Q: What does r²SCAN give for SrCaZnSi3 in Fmmm?
A: The states at the Fermi level per eV per atom of its element (Sr 4d) is 0.75, the states at the Fermi level per eV per atom of its element (Ca 3d) is 0.47, the states at the Fermi level per eV per atom of its element (Zn 3d) is 0.012 and the states at the Fermi level per eV per atom of its element (Si 3p) is 0.21.

Q: What does r²SCAN give for BaNiPaS3 in Cmcm?
A: The energy of formation is -1.80 eV per atom.